Computed values

LaCrO3 [Pnma] by r²SCAN+U with spin-orbit coupling → θ_cant 0.78 deg, weak FM moment per magnetic site 0.037 μ_B